With r²SCAN+rVV10, we obtain for trigonal NiTiTe$_{2}$ (P$\bar{3}$m1) a net magnetic moment of 0.01 μB/atom.
Calculations on orthorhombic ZrGaSi$_{2}$ (Cmmm) with DFT (r2SCAN) yield a net magnetic moment of 0.00 μB/atom.
Calculations on tetragonal NiPd$_{5}$Te (P4/mmm) with DFT (r2SCAN) yield a net magnetic moment of 0.00 μB/atom.
Calculations on monoclinic Zn$_{2}$HfGeO$_{6}$ (P2$_{1}$/c) with hybrid DFT (HSE06) yield a net magnetic moment of 0.00 μB/atom.
With r²SCAN+rVV10, we obtain for BPF6 (P3) a net magnetic moment of 0.00 μB/atom.
With r²SCAN+rVV10, we obtain for rhombohedral Y$_{2}$Mg$_{3}$As$_{2}$N$_{2}$ (R$\bar{3}$m) a net magnetic moment of 0.00 μB/atom.
Calculations on GaRuO3 (P21/c) with DFT (r2SCAN) yield a net magnetic moment of 0.00 μB/atom.
Calculations on trigonal TiVAs$_{2}$ (P$\bar{3}$m1) with DFT (r2SCAN) yield a net magnetic moment of 0.00 μB/atom.
Calculations on trigonal Y$_{2}$Ge$_{3}$N$_{4}$ (P$\bar{3}$m1) with DFT (r2SCAN) yield a net magnetic moment of 0.00 μB/atom.
With DFT (PBEsol), we obtain for hexagonal TiNb$_{4}$Te$_{2}$S$_{6}$ (P6$_{3}$/mmc) (remark: the magnetic order is undecided) a net magnetic moment of 0.01 μB/atom.
Calculations on monoclinic Pd$_{4}$S$_{5}$ (C2/m) with r²SCAN+rVV10 yield a net magnetic moment of 0.00 μB/atom.
With r²SCAN+rVV10, we obtain for tetragonal ZrNbFe$_{2}$Co$_{2}$Ga$_{2}$ (P$\bar{4}$m2) a net magnetic moment of 0.00 μB/atom.